We ran DFT (PBEsol) on Mg substituting for Al (site 1 of 3) in GaAlSb2 (P3m1) (1 in 12) and found that its cell length a is 4.343 Å, its unit cell dimension c is 21.29 Å, its average bond length at the dopant site (4 nearest neighbors) is 2.733 Å and its volume change per atom is 0.500 %. We ran DFT (PBE) on tetragonal LiCd (P4/mmm) and found that its calculated density is 5.378 g/cm^3, its average nearest-neighbour interatomic distance is 2.884 Å, its average bond length from Li to its 12 closest atoms is 3.013 Å and its average bond length from Cd to its 12 closest atoms is 3.013 Å. We ran MACE-MPA-0 (machine-learned potential) on hexagonal YNi5 (P6/mmm) and found that its formation energy is -0.32 eV/atom. Experimentally, YNi5 (P6/mmm) has a formation enthalpy of -204 kJ/mol (298 K, aluminium solution calorimetry). We ran DFT (r2SCAN) on Mg2ZnO3 (Immm) and found that its atomic volume is 9.4 Å³/atom.